First-principles data

[hybrid DFT (HSE06)] intermetallic Pd₄CuSn (C2/m), neutral copper vacancy (V_Cu), pure-element reservoirs, 36-atom supercell (remark: doubtful: it includes the strain energy of another functional's geometry): energy of formation = 1.22 eV
[DFT (r2SCAN)] CaIrO3 (P6322), Rh substituting for Ir, 1 in 6: density of states within about 0.4 eV of the Fermi energy = 0.397 states/eV per atom
[mBEEF] Ti3Nb3C2As2 (Cm): density of states within about 0.4 eV of the Fermi energy = 0.468 states/eV per atom
[MACE-MPA-0+D3(BJ) (machine-learned potential)] Mg₃Zn₃Se₅O (R32): cell volume per atom = 21.1 A^3/atom
[hybrid DFT (HSE06)] Hf₂Ta₂C₃ (hafnium tantalum carbide) (P1̄), neutral tantalum antisite on the hafnium site (Ta_Hf), pure-element reservoirs, 35-atom supercell (remark: doubtful: it includes the strain energy of another functional's geometry): energy of formation = 0.58 eV
[DFT (PBEsol)] KNaC₂ (potassium sodium carbide) (Pnma), (010)-oriented surface, 13.6-Å-thick slab: ionization potential = 4.62 eV
[DFT (r2SCAN)] WSn₃S₄Se₄ (Cm), neutral selenium vacancy (V_Se) (site 3 of 3), pure-element reservoirs, 24-atom supercell: energy of formation = 1.34 eV
[PBEsol+DMFT] LaRh₂CoB (lanthanum rhodium cobalt boride) (P4/mmm): highest long-lived on-site d-electron moment in the paramagnetic (PM) phase = 0.780 μB, largest instantaneous d-shell moment m_inst = 1.515 μB
[DFT (r2SCAN)] La₂ZnPtO₆ (lanthanum zinc platinum oxide) (R3̄), neutral lanthanum vacancy (V_La), 30-atom host supercell: net spin magnetization integrated over the cell = 3 μB, largest local magnetic moment (spin contribution) = 0.542 μB
[DFT (r2SCAN)] Li₂PbGeS₃Se (Cm), neutral germanium antisite on the lead site (Ge_Pb), pure-element reservoirs, 32-atom supercell: energy of formation = 1.44 eV
[r2SCAN+SOC] HfCuGe₂ (hafnium copper germanide) (P4/nmm), (100)-oriented surface, 3.8-Å-thick slab (remark: doubtful: it includes the strain energy of another functional's geometry): specific surface energy = 1.43 J m-2
[r2SCAN+D3(BJ)-ATM+SOC] YCu₂Sb₂S₂O₄ (I4/mmm), neutral antimony vacancy (V_Sb), pure-element reservoirs, 44-atom supercell (remark: doubtful: it includes the strain energy of another functional's geometry): energy of formation = 2.70 eV